* hydroxylated monoclinic ZrO2(-111), with 4.5 bridging OH per nm², reaction O-H* + Ru(tmm)(CO)3 → O-Ru(CO)3(tmm·H)* (Ru(tmm)(CO)3 = tricarbonyl(trimethylenemethane)ruthenium) at a full inhibitor layer of aniline (bound by aniline + OH* → C6H6N* + H2O; 2.3 per nm²), less one molecule per cell,, 1.33 nm² cell, gas at 10 Pa: transition-state theory on HSE06-D3(BJ)//r2SCAN+rVV10 (remark: not checked against measurements; other bonds change too; the product can fall back, so it assumes a further step that takes 1 s; with estimated vibrations) lg(r_net / s⁻¹) per site, competing pathways excluded, T = 150 °C -11.6, lg(r_net / s⁻¹) per site, competing pathways excluded, T = 250 °C -11.7, lg(r_net / s⁻¹) per site, competing pathways excluded, T = 350 °C -12.0
* Zn/Zr co-doped rocksalt AlN with 25% Zn and 25% Zr on the cation sites, stress-free, one quasi-random Al24Zn12Zr12N48 cell: r2SCAN+rVV10 V per cation 19.78 Å3
* pristine W(110), tetrakis(dimethylamido)hafnium adsorbed on a full inhibitor layer of pyrrole (bound by pyrrole → C4H4N* + ½ H2; 4.7 per nm²), 1.48 nm² cell: r2SCAN+rVV10 (remark: not checked against measurements) adsorption energy of the intact molecule, negative when bound -1.12 eV
* Sc5Ge3 (space group P63/mcm), r2SCAN structure: r2SCAN + Boltzmann transport with a constant mean free path (remark: not checked against measurements) orbital contribution to the transverse MR ratio (3-axis avg., B·λ = 100 T·nm) 1.9 %, orbital contribution to the transverse MR ratio (3-axis avg., B·λ = 1000 T·nm) 46 %, longitudinal orbital magnetoresistance Δρ/ρ at Bℓ = 100 T nm, averaged over three axes 0.75 %, longitudinal orbital magnetoresistance Δρ/ρ at Bℓ = 1000 T nm, averaged over three axes 15 %
* S_Si substitutional defect at the (112) symmetric [1-10]-tilt grain boundary in C11b MoSi2, one solute atom per 0.82 nm²: DFT-PBEsol (remark: not checked against measurements) impurity segregation energy at the most favourable site with respect to a substitutional lattice site in bulk MoSi2 (negative = exothermic) -0.95 eV
* Ir_2/Si(100)-(2×1) with each dimer capped by one NH2 and one H, all NH2 groups lying along one side of the row, lowest form found, including any reaction with the surface: r2SCAN+rVV10 (remark: this method missed its lab check; an atom lies within the surface; it reacts with the surface, and a lower structure may well be missing) energy released per atom when isolated adatoms aggregate into the cluster (positive if exothermic) 0.16 eV, formation energy per atom relative to the bulk metal 1.26 eV, cohesive energy per atom of the adsorbed cluster, including its bonding to the surface, vs. free atoms (positive = bound) 6.32 eV
* zinc-blende SiGe (space group F-43m), Pt on Si's site, an ordered alloy, net spin 1 μB at charge +1 and 2 μB at charge 0: HSE06 + one-dimensional multiphonon theory (remark: the same atoms are lower as another defect; the spin is unsure; from an extrapolated curve; other routes probably dominate; such values missed their lab check badly, and real capture can be far faster) direct multiphonon-emission cross section for valence-band hole capture at room temperature, q = 0 9.7e-17 cm², direct multiphonon-emission cross section for valence-band hole capture at 150 K, q = 0 5.2e-18 cm², direct multiphonon-emission cross section for valence-band hole capture at 450 K, q = 0 3.6e-16 cm², hole capture coefficient Cp at room temperature by direct multiphonon capture, initial charge state 0 1.7e-09 cm³/s, Ea of the hole-capture cross-section σp(T) around 300 K (initial charge state q = 0) 0.10 eV
* cubic copper (space group Fm-3m), interstitial Cl atom, most stable site, Cl next to 6 Cu, Cl taken from HCl with release of H2: DFT-r2SCAN (remark: not checked against measurements; the small cell strains the interstitial, raising its energy) solution energy without ZPE correction 5.03 eV, solution energy E_sol including zero-point energy 5.04 eV
* free-standing HfO2 slab (parent phase: polar orthorhombic Pca21, orientation: (100), cation layers: 6), polar axis c, with 1 HCl taken up on each face per 25 Å² cell: r2SCAN+rVV10 (remark: not checked against measurements) effective CN in cation plane 1, numbered from the surface inward and averaged over both faces 6.1, effective CN in cation plane 2, numbered from the surface inward and averaged over both faces 6.6, effective CN in cation plane 3, numbered from the surface inward and averaged over both faces 6.7
* an adlayer of atomic I on Si-terminated NbSi2(10-12), 1.53 nm² cell: rev-vdW-DF2 (remark: the surface itself rearranges) work function of the adsorbate-covered surface at 6.5 per nm² 4.72 eV, mean Bader partial charge summed over each adsorbate, at 6.5 adsorbates per square nanometer -0.38 e, work function of the adsorbate-covered surface at 7.8 per nm² 4.92 eV, mean Bader partial charge summed over each adsorbate, at 7.8 adsorbates per square nanometer -0.35 e
* rock salt GaN with Ca on 16.7% of the cation sites and Zr on 16.7% of the cation sites, stress-free, one quasi-random Ga32Ca8Zr8N48 cell: r2SCAN+rVV10 mean Ga charge state from Bader partitioning, positive for electron loss 1.63 e, mean Zr charge state from Bader partitioning, positive for electron loss 2.37 e, mean Ca charge state from Bader partitioning, positive for electron loss 1.46 e, mean N charge state from Bader partitioning, positive for electron loss -1.72 e
* orthorhombic niobium subcarbide (space group Pnma), r2SCAN structure, axes b < c < a: DFT-PBEsol (ρ₀λ)_a, constant mean free path 45.3 ×10⁻¹⁶ Ω m², (ρ₀λ)_b, constant mean free path 40.3 ×10⁻¹⁶ Ω m², ρλ along the c axis at constant λ 30.9 ×10⁻¹⁶ Ω m², resistivity-mean free path product ρλ in the constant-λ approximation (from the orientationally averaged conductivity) 37.9 ×10⁻¹⁶ Ω m²
* amorphous Ga-Zn oxide (Ga:Zn = 1:2), Zn atom (neighbours O at 1.93, 1.97 and 2.02 Å; H at 2.25 Å; nearest metal Zn at 2.89 Å; 2.18 Å from the defect) at an O vacancy holding one H (charge 0; as H on metal; the missing O was bonded to 1 Ga and 3 Zn; nearest metals Ga at 1.8 Å, Zn at 2.1 Å, Zn at 2.2 Å, Zn at 3.0 Å and Ga at 3.3 Å): DFT-r2SCAN (remark: not checked against measurements; a learned potential made the glass; the isotropic part lacks core polarization; this form is never the stable one in HSE06) zinc-67 isotropic hyperfine constant 82.9 MHz, smallest-magnitude ⁶⁷Zn A-tensor principal component 77.0 MHz, intermediate-magnitude principal component of the zinc-67 hyperfine interaction 82.4 MHz, largest-magnitude ⁶⁷Zn A-tensor principal component 89.2 MHz
* elementary step MoO2(NH2)Cl2* → MoO2Cl2* + NH2* on the Mo/N termination of β-Mo2N(001): harmonic transition-state theory on RPBE//rev-vdW-DF2 log10 of the forward rate constant in s⁻¹ at 200 °C 7.6, log10 of the forward rate constant in s⁻¹ at 300 °C 8.5, log10 of the forward rate constant in s⁻¹ at 400 °C 9.2, log10 kb (s⁻¹ per site, unit coverages) at 300 °C 4.6
* single palladium adatom on suspended monolayer GaS without defects: RPBE on r2SCAN+rVV10 geometries (remark: not checked against measurements) out-of-plane migration barrier through the layer, starting at the deepest site 1.58 eV
* SiI2(ads) → SiI(ads) + I(ads) on Si-terminated TaSi2(10-12): optB88-vdW//rev-vdW-DF2 (remark: the same calculation in rev-vdW-DF2 missed its lab check) activation barrier relative to the adsorbed reactant 0.01 eV, transition-state energy referenced to the vapour-phase reactant -2.18 eV
* InGaZnO4 (space group P2/m), interstitial F, with its cations ordered, net spin 2 μB at charge +1 and 1 μB at charge 0, in a metastable form at charge 0: DFT-r2SCAN (remark: the same atoms are lower as another defect; one charge would lose its carrier to a band; such values missed their lab check) Franck–Condon relaxation energy in charge state 0 after a vertical transition from charge state +1 0.41 eV
* cubic gallium(III) arsenide (space group F-43m), Ga vacancy at the Ga-core 90° Shockley partial, Burgers vector 1/6⟨112⟩, line along ⟨110⟩, glide plane (111), core structure: glide set, with the double-period reconstruction, one defect per 16.0 Å of line: DFT-r2SCAN (remark: this method missed its lab check in Si; includes the potential of a charged line, which depends on the cell) Eb to the dislocation (Eb > 0 attractive), EF at midgap, q_core = +1, q_bulk = -2 1.83 eV, dislocation binding energy of the defect with charge +1, positive if attractive 2.59 eV, dislocation binding energy of the defect with charge -1, positive if attractive 1.59 eV
* fluorinated wurtzite ZnO(10-10), with 11.9 F per nm², O atom (in CHO2; bonded to C, and to 2 Zn of the surface) of reacted HCOOH (split into CHO2 (on Zn) and H (on O)), coverage 0.75 per nm²: PBEsol ΔSCF on r2SCAN+rVV10 geometries (remark: its lab check passed, but had no case like this; the surface is metastable, as it has a lower form; other products may be lower) O 1s binding energy (referenced to the vacuum level of the adsorbate-free surface, calibrated to one measured line) 538.77 eV, ΔBE(O 1s) vs. the substrate peak 1.58 eV
* protonolysis reaction TaCl5 + (CH3)2NNH2 → Ta(CH3N(CH3)NH)Cl4 + HCl in the gas phase: transition-state theory with Eckart tunneling on ωB97M-V//ωB97X-D3(BJ) (remark: this method missed its lab check on rates) log₁₀ reaction probability per collision (100 °C, high-pressure limit) -5.4, log₁₀ reaction probability per collision (200 °C, high-pressure limit) -5.5, log₁₀ reaction probability per collision (300 °C, high-pressure limit) -5.5, log₁₀ reaction probability per collision (400 °C, high-pressure limit) -5.5
* gas-phase dissociation InMe2(NMe3)⁺ → InMe2 + NMe3⁺: ωB97M-V//ωB97X-D3(BJ) (remark: not checked against measurements) dissociation energy D_0 3.50 eV
* SiCl2OH surface species on a Mo3Si(110) slab with silicon termination: rev-vdW-DF2 d_min(Si–Mo), adsorbate Si to surface Mo 2.49 Å, d_min(Cl–Mo), adsorbate Cl to surface Mo 2.62 Å, d(O–H) in the adsorbate 0.97 Å, d(O–Si) in the adsorbate 1.66 Å, longest Si-Cl bond length in the adsorbate 2.31 Å
* a-Si3N4 with 4.3 NH2/nm² and 4.3 NH/nm², reaction Mo(CO)6 → Mo(CO)5* + CO at a full inhibitor layer of butanoic acid (bound by nPrCOOH + NH2* → C4H7O2* + NH3; 4.3 per nm²), less one molecule per cell,, 1.16 nm² cell: optB88-vdW//r2SCAN+rVV10 (remark: not checked against measurements; its edge-sharing tetrahedra may be unusually reactive; one patch of a glass that a learned potential made; the slab has a lower form) reaction energy to the adsorbed products, relative to the separated reactants 0.75 eV
* gas-phase reaction Al(CH3CH(CH3)O)I2 → AlHI2 + CH3C(CH3)O: r2SCAN-D4//PBE0-D3(BJ) (remark: the same calculation in ωB97M-V missed its lab check on main-group barriers; the saddle lies below the separated products) Eyring activation enthalpy at 298 K (single step) 105.1 kJ/mol